Calculated properties

Within AM05, the point defect Hf_Zr in Si3 Ti1 W1 Zr3 [P-6c2, hexagonal] (substituted fraction x = 1/12) (remark: doubtful: it includes the strain energy of another functional's geometry) is found to have a substitutional energy of 0.07 eV.
Within DFT-PBEsol, the point defect Ge_Ga in B1 Ga1 P2 [Pmc21, orthorhombic] (substituted fraction x = 1/8) is found to have a substitutional energy of 1.26 eV.